Simulation summary

According to RPBE+D4, the Mo(110)/double-layer graphene coincidence interface containing Ni (one solute atom per 1.12 nm², matched at 16:22 surface cells, rotated by 6.2°, graphene strained by -0.1% and -2.6%) (remark: the same calculation in r2SCAN missed its lab check; an idealized interface, with no sites tried inside the graphene; its dispersion energy is unsure; its electronic state is unsure) has a Rice-Wang change in the work of separation per solute atom (negative if embrittling) (solute on the Mo fracture surface) of 0.06 eV.

At the RPBE level, Co substituting for Al at the Σ5 (210)[001] symmetric tilt grain boundary in CsCl-type NiAl (one solute atom per 0.73 nm²) (remark: not checked against measurements) shows a Rice-Wang change in the work of separation per solute atom (negative if embrittling) (solute left where the cleavage finds it) of 0.59 eV.

At the RPBE level, Si solute at a Σ7 (111) twist boundary in fcc Cu (one solute atom per 1.16 nm²) (remark: only its sign in r2SCAN was checked against measurements) shows a Rice-Wang change in the work of separation per solute atom (negative if embrittling) (solute at its most stable site on either fracture surface) of -0.23 eV.

At the RPBE level, La at the Σ7 [-111] symmetric tilt boundary with a (321) boundary plane in bcc Mo (one solute atom per 0.93 nm²) (remark: only its sign in r2SCAN was checked against measurements) shows a Rice-Wang change in the work of separation per solute atom (negative if embrittling) (solute left where the cleavage finds it) of -1.77 eV.

According to DFT-r2SCAN, a Zn_Cu substitutional defect at the Σ5 (310)[001] symmetric tilt GB in CuAl2 (θ) (one solute atom per 0.91 nm²) (remark: not checked against measurements) has a Rice-Wang change in the work of separation per solute atom (negative if embrittling) (solute at its most stable site on either fracture surface) of -0.67 eV, a change in the work of separation per area (solute at its most stable site on either fracture surface) of -0.12 J/m² and a free-surface segregation energy from a substitutional site in bulk CuAl2 (negative if bound) (solute at its most stable site on either fracture surface) of -0.69 eV.